DFT results

Compound & Symmetry & System & Functional & Result & experiment \\
\hline
SiGe$_{7}$ & P$\bar{4}$3m & - & PET-OMAD-S (machine-learned potential) & K$_{0}$ 67 GPa & - \\
CuPt-ordered GaAlAs$_{2}$ & - & (11$\bar{2}$0) face, 16.1 Å thick & MS2 & theoretical minimum direct energy gap 1.536 eV & - \\
yttrium oxide (Y$_{2}$O$_{3}$) & R$\bar{3}$c & (0001) face, 10.1 Å thick & optB86b-vdW & theoretical minimum direct energy gap 2.136 eV & bulk Y2O3 (cubic, Ia-3): band gap 5.6 eV \\
Ga$_{2}$AlP$_{2}$Sb & Imm2 & iron at the gallium position (next to 2 P and 2 Sb), 1-in-10 doping, with -2.25% equibiaxial strain parallel to (001), a {001} plane of the underlying tetragonal lattice & SevenNet-l3i5+D3(BJ) (machine-learned potential) & ΔE$_{sub}$ 0.63 eV & - \\
Fe$_{3}$Co$_{2}$Ir$_{2}$In & Pmmm & - & GGA-PBE & total magnetic moment per atom 1.62 μB/atom & - \\
YTaW4 & F-43m & - & LDA & density of states within about 0.4 eV of the Fermi energy 0.483 states/eV per atom & - \\
SnSb2Te4 & R-3m & - & HSEsol & theoretical bandgap energy 0.24 eV & - \\
InAlN$_{2}$ & I$\bar{4}$2d & (110) face, 10.0 Å thick & HSE06@PBE & theoretical minimum direct energy gap 2.303 eV & Al0.5In0.5N (alloy, wurtzite, P63mc): optical gap 2.56 eV (film, sputtered on sapphire, degenerate n-type 10^20-10^21 cm-3, Burstein-Moss shifted) \\
Ca$_{2}$SnGe$_{2}$ & P4/mbm & - & r²SCAN & density of states within about 0.4 eV of the Fermi energy 0.379 states/eV per atom & - \\
Ge$_{4}$Si$_{3}$C & P3m1 & (11$\bar{2}$0) face, 9.4 Å thick & GGA-PBEsol & WF 4.58 eV & - \\
Li$_{2}$PdIn & F$\bar{4}$3m & (110) face, 8.9 Å thick & GGA-PBEsol & surface energy γ 0.99 J m-2 & - \\
MoRuN$_{2}$ & P6$_{3}$/mmc & (11$\bar{2}$0) face, 4.3 Å thick & PW91 & density of states within about 0.2 eV of the Fermi energy 0.805 states/eV per atom & - \\
WSiC2 & R3m & (11-20) surface, 7.8 Å film & GGA-PBE & density of states within about 0.2 eV of the Fermi energy 0.414 states/eV per atom & - \\
HfTi$_{2}$N$_{3}$ & I4/mmm & neutral native nitrogen interstitial, calculated in a cell of 30 atoms & r²SCAN & density of states within about 0.4 eV of the Fermi energy 0.323 states/eV per atom & - \\
HgInGaTe$_{4}$ & I$\bar{4}$ & - & PET-OMAD-S (machine-learned potential) & atomic volume 32.4 A^3/atom & - \\
Si$_{3}$C & Pmn2$_{1}$ & - & GGA-PBEsol & formation enthalpy 0.14 eV atom⁻¹ & - \\